DFT results

sulvanite-type Cu$_3$TaTe$_4$(110)/cubic CsCl(110) interface | r2SCAN+rVV10 with HSE06 band edges | VBM of Cu$_3$TaTe$_4$ relative to CsCl: 2.83 eV | CBM of Cu$_3$TaTe$_4$ relative to CsCl: -2.12 eV
tetragonal PdSe(001)/cubic CsCl(100) interface | r2SCAN+rVV10 with HSE06 band edges | VBM of PdSe relative to CsCl: 1.51 eV | CBM of PdSe relative to CsCl: -4.17 eV
chalcopyrite ZnSnSb$_2$(100)/cubic CdTe(100) interface, coincidence cell 2 | r2SCAN+rVV10 with dielectric-dependent hybrid r2SCAN band edges (remark: not checked against measurements) | VBM of ZnSnSb$_2$ relative to CdTe: 1.18 eV | CBM of ZnSnSb$_2$ relative to CdTe: -0.11 eV
trigonal CaMg$_2$Sb$_2$(0001)/orthorhombic SrH$_2$(100) interface | r2SCAN+rVV10 with HSE06 band edges | VBM of CaMg$_2$Sb$_2$ relative to SrH$_2$: 1.98 eV | CBM of CaMg$_2$Sb$_2$ relative to SrH$_2$: -1.06 eV